First-principles data

r2SCAN run on CuAu-type InGaAs2, platinum replacing gallium, In and Ga in alternate (001) planes (the real alloy is mostly random), charge -1, atom: As with 1 Ga at 2.43 Å, 1 Pt at 2.43 Å and 2 In at 2.64 Å, 2.4 Å from the defect finished: Bader charge of As (ground state) = -0.41 e, change in the Bader charge of As (from the perfect crystal) = 0.28 e
r2SCAN run on B3 aluminum arsenide, sulfur replacing arsenic, charge +1, atom: As with 4 Al at 2.44 to 2.48 Å, 4.0 Å from the defect finished: Bader charge of As (ground state) = -1.99 e, change in the Bader charge of As (from the perfect crystal) = 0.00 e
r2SCAN run on zinc-blende gallium arsenide, gallium–carbon complex (Ga_As–C_As), charge +1, atom: As with 4 Ga at 2.45 to 2.50 Å, 4.2 Å from the defect (remark: the ground state's spin is unsure) finished: Bader charge of As (ground state) = -0.63 e, change in the Bader charge of As (from the perfect crystal) = 0.04 e